First-principles data

We ran r2SCAN on LiNbO3 (R3c) (LiNbO3-type, (01-12)[01-1-1] shear, other stress components relaxed) (remark: this method missed its lab check; the functionals may not fail in the same way) and found that its theoretical strength in shear τ_th (first local maximum of the Cauchy stress) is 10.1 GPa and its normalized ideal shear strength τ_max/G is 0.129.
We ran RPBE on TaN (P-6m2) (WC-type, (0001)[1-100] shear under a constant hydrostatic pressure of 8 GPa, other stress components relaxed, stress and strain relative to the hydrostatic state) (remark: not checked against measurements) and found that its theoretical strength in shear τ_th (first local maximum of the Cauchy stress) is 27.6 GPa and its shear strain (engineering) at peak stress is 15.6 %.
When Ta (Im-3m) (under (112)[-1-11] shear, all other stress components relaxed) is calculated with r2SCAN (remark: this method missed its lab check; in r2SCAN an instability sets in before the peak), the theoretical strength in shear τ_th (first local maximum of the Cauchy stress) is 6.19 GPa and the normalized ideal shear strength τ_max/G is 0.109.
We ran RPBE on Ga2O3 (C2/m) (isostructural with β-Ga2O3, a > c > b, 104° between a and c, shear plane (100), shear direction [010], remaining stresses relaxed) (remark: the same calculation in r2SCAN missed its lab check; the functionals may not fail in the same way; in r2SCAN an instability sets in before the peak; the crystal gives way abruptly) and found that its theoretical strength in shear τ_th (first local maximum of the Cauchy stress) is 7.69 GPa.
When AlN (P6_3mc) (wurtzite phase, under pure shear stress on the (11-22) plane in the [11-2-3] direction) is calculated with RPBE (remark: the same calculation in r2SCAN missed its lab check), the theoretical strength in shear τ_th (first local maximum of the Cauchy stress) is 13.1 GPa.
We ran RPBE on Ir (Fm-3m) (in shear on (001) along [110], other stresses relaxed) (remark: the same calculation in r2SCAN missed its lab check; in r2SCAN an instability sets in before the peak) and found that its theoretical strength in shear τ_th (first local maximum of the Cauchy stress) is 29.1 GPa.
When Rh (Fm-3m) (in shear on (001) along [100], other stresses relaxed) is calculated with r2SCAN (remark: this method missed its lab check), the theoretical strength in shear τ_th (first local maximum of the Cauchy stress) is 18.4 GPa and the normalized ideal shear strength τ_max/G is 0.093.
We ran RPBE on TiSi2 (Fddd) (C54 structure, axes b < a < c, in shear on (011) along [01-1], other stresses relaxed) (remark: the same calculation in r2SCAN missed its lab check; in r2SCAN an instability sets in before the peak) and found that its theoretical strength in shear τ_th (first local maximum of the Cauchy stress) is 20.0 GPa.